Calculated properties

We ran HSE03 on ordered In$_{0.5}$Al$_{0.5}$N (No. 31) (under 6 GPa pressure) and found that its calculated band-gap energy is 2.00 eV. Experiment gives In0.5Al0.5N (alloy, wurtzite, P63mc) an optical gap of 2.56 eV (film, sputtered on sapphire, degenerate n-type 10^20-10^21 cm-3, Burstein-Moss shifted). We ran PBE on Th2S3-type titanium(III) oxide (No. 62) ((001) plane strained biaxially by +1%) (remark: doubtful: the gap is so narrow that the bands may be crossed or inverted) and found that its calculated band-gap energy is 0.12 eV. Measurements on unstrained Ti2O3 (corundum) find a band gap of 0.1 eV (approximate, low-temperature semiconducting phase).